First-principles data

r²SCAN+U run on CoF₄Tl (P4/nmm, #129) finished: net magnetic moment = 0.0 μB/atom
DFT (r2SCAN) run on CrNiRh (Imma, #74) finished: net magnetic moment = 0.0 μB/atom
r²SCAN+rVV10 run on TlLuSb2O8 (Imm2) finished: net magnetic moment = 0.0 μB/atom
r²SCAN+U run on F₄MoNbO₂ (C2/m, #12) finished: net magnetic moment = 0.0 μB/atom
DFT-PBE run on Ir₂MnRh (P4/mmm, #123) finished: net magnetic moment = 0.0 μB/atom
DFT (r2SCAN) run on Cd₂Fe₃O₈ (C2, #5) finished: net magnetic moment = 0.0 μB/atom
DFT (r2SCAN) run on double perovskite La₂MgMnO₆ finished: net magnetic moment = 0.0 μB/atom
DFT (r2SCAN) run on As₃LiPt₃Ti₂ (Cm, #8) finished: net magnetic moment = 0.0 μB/atom